First-principles data

With r2SCAN+rVV10, we obtain for the reaction Mo(CO)6 → Mo(CO)5* + CO on HfO₂(1̄11) (monoclinic, chlorinated, terminal Cl 2.3/nm², bridging Cl 6.9/nm²) (1.31 nm² surface unit cell) (remark: not checked against measurements; includes the strain of a crowded layer) an energy of the adsorbed products relative to the separated reactants of 0.59 eV, an energy of the separated products relative to the separated reactants of 0.76 eV and a reaction energy for desorption of the gaseous product of 0.16 eV.